DFT results

1. InSnAu4Sb2Bi4 in Pm, #6: vdW-DF3-opt2 calculated band gap 0.0 eV
2. GaAl3N2P2 in P3m1: HISS calculated band gap 0.5 eV
3. LiScPdSn in F-43m: DFT-HSE06 calculated band gap 0.6 eV
4. InNi2Sc2, film, in (100) orientation,, ≈7-Å-thick layer with the outermost Ni substituted by Fe, indices in the ordered crystal's lattice basis: vdW-DF2 calculated band gap 0.0 eV
5. SnSc2O2 in I4/mmm, #139, (100) surface plane, 5.3 Å slab: DFT-HSE06 calculated band gap 0.0 eV
6. perovskite lanthanum yttrium oxide, (001) surface plane, 5.8 Å slab: HISS calculated band gap 4.9 eV
7. Al2VTi in P4/mmm, #123, (110) surface plane, 9.6 Å slab: DFT-PBEsol calculated band gap 0.0 eV
8. GaAgP2S6 in C2, #5, two-dimensional (2D) nanosheet, layer count 2: TASK calculated band gap 2.1 eV
9. GaInZnSe2Te2 in C2, #5: B3LYP calculated band gap 2.1 eV
10. MoTa4, film, in (001) orientation,, around 8 Å thick, {100} surface in the parent cubic setting, substitutional Zr on the outermost Ta sites: DFT-HSE06 calculated band gap 0.0 eV
11. Bi2MnMgS4Cl2 in C2/m, #12: PBEsol+DMFT (remark: not the ground state) calculated band gap 1.9 eV
12. Lu2Ba3O6 in I4/mmm, #139, (101) surface plane, 8.4 Å slab: HISS+SOC calculated band gap 4.4 eV
13. NiCrSrP2 in I-4m2, #119, (100) surface plane, 3.8 Å slab: DFT (LDA) calculated band gap 0.0 eV
14. Tl4Ca4S4BrCl3 in R3m, #160: DFT-HSE06 calculated band gap 3.2 eV
15. Cr2Ag2SiS6 in C2/m, #12: WC (remark: not the ground state) calculated band gap 0.3 eV
16. Sc5S2 in C2/c, #15, (100) surface plane, 14.5 Å slab: DFT-HSE06 calculated band gap 0.0 eV
17. CoAg2Al2 in R3m, (11-20) surface, 5.6 Å film: DFT-HSE06 calculated band gap 0.0 eV
18. Mg3CaF8 in Pm-3m, #221: DFT-HSE06 calculated band gap 8.5 eV
19. Fe7Ni3, (100) film, about 13 Å thick ({110} on the underlying cubic axes), with Mn for the outermost Fe: DFT-r2SCAN calculated band gap 0.0 eV
20. Pb4SnS3Se2 in Imm2, (010) surface, 11.9 Å film: revTPSS calculated band gap 1.1 eV
21. GaAgAu2Sc4 in R-3m, #166, (11-20) surface plane, 4.7 Å slab: DFT-HSE06 calculated band gap 0.0 eV
22. MgC2 (magnesium acetylide) in C2/m, #12: r²SCAN+D4 calculated band gap 2.8 eV
23. Sc4KCs3Te8 in Imm2, #44: DFT-HSE06 calculated band gap 1.6 eV
24. In3CuCo in P3m1, #156, (11-20) surface plane, 4.4 Å slab: DFT-PBEsol calculated band gap 0.0 eV
25. PdAg2F4 in P2_1/c, #14, (010) surface plane, 13.1 Å slab: OFR2 calculated band gap 1.2 eV
26. Sc2SnN in P63/mmc, (11-20) surface, 8.2 Å film: DFT-PBEsol calculated band gap 0.0 eV
27. AlGa2Hf2 in Fdd2, #43: DFT-r2SCAN calculated band gap 0.0 eV
28. Al3RhS6 in R-3, #148, (11-20) surface plane, 12.0 Å slab: rev-vdW-DF2 calculated band gap 0.6 eV
29. Sn4NiPd2 in R-3m, #166, (10-11) surface plane, 10.8 Å slab: DFT-HSE06 calculated band gap 0.0 eV
30. SrPdAl3 in I4mm, (100) surface, 10.8 Å film: DFT-PBEsol calculated band gap 0.0 eV
31. CdO (cadmium oxide) in I4/m, #87, (101) surface plane, 10.4 Å slab: HISS calculated band gap 2.8 eV; vs lab value: bulk CdO (Fm-3m): optical gap 2.5 eV
32. Al5NiRu4 in P4/mmm, #123: DFT-r2SCAN calculated band gap 0.0 eV